When the 24 In atoms in amorphous InGaZnO4 generated with a cooling rate of 3 K/ps (no defects, quench #7) is calculated with HSE06 on r2SCAN geometries (remark: such values missed their lab check, which had only other elements; a learned potential made the glass), the average absolute nuclear quadrupole coupling constant C_Q of ¹¹⁵In across all sites is 191 MHz, the magnitude of the ¹¹⁵In quadrupole coupling constant C_Q averaged over the 9 atoms with 5 O nearest neighbors is 179 MHz and the magnitude of the ¹¹⁵In quadrupole coupling constant C_Q averaged over the 13 atoms with 6 O nearest neighbors is 193 MHz.
We ran LAK on r2SCAN geometries on the 42 In atoms in amorphous In-Ga-Zn oxide (In:Ga:Zn = 3:1:1) (defect-free, quenched sample 2) (remark: such values missed their lab check, which had only other elements; a learned potential made the glass) and found that its average absolute nuclear quadrupole coupling constant C_Q of ¹¹⁵In across all sites is 204 MHz, its magnitude of the ¹¹⁵In quadrupole coupling constant C_Q averaged over the 15 atoms with 5 O nearest neighbors is 218 MHz and its magnitude of the ¹¹⁵In quadrupole coupling constant C_Q averaged over the 25 atoms with 6 O nearest neighbors is 197 MHz.
We ran r2SCAN on the 60 In atoms in amorphous indium gallium zinc oxide with an atomic ratio of In:Ga:Zn = 10:1:1 (no defects, quench #4) (remark: such values missed their lab check, which had only other elements; a learned potential made the glass) and found that its average absolute nuclear quadrupole coupling constant C_Q of ¹¹⁵In across all sites is 201 MHz, its magnitude of the ¹¹⁵In quadrupole coupling constant C_Q averaged over the 28 atoms with 5 O nearest neighbors is 217 MHz and its magnitude of the ¹¹⁵In quadrupole coupling constant C_Q averaged over the 29 atoms with 6 O nearest neighbors is 187 MHz.